Simulation summary

Compound & Case & Theory & Remark & XPS chemical shift ΔE$_b$ of the In 3d level relative to its mean in the defect-free film [eV] \\
\hline
low-density amorphous InGaZnO$_4$ (5.53 g/cm³) & In atom (with a share of the trapped electrons; neighbours O at 2.16, 2.16, 2.20 and 2.25 Å; nearest metal Ga at 2.65 Å; 1.69 Å from the defect) at an O vacancy (charge 0; the missing O was bonded to 3 In and 1 Ga; nearest metals In at 1.7 Å, Ga at 1.8 Å, In at 2.4 Å, In at 2.6 Å and Zn at 3.3 Å) & r2SCAN ΔSCF & not checked against measurements; a learned potential made the glass & -0.45 \\